Calculated properties

According to r2SCAN meta-GGA, tin at the antimony position in GaSb (net charge -1 e) has a Sn displacement from the ideal lattice site of 0.01 Å.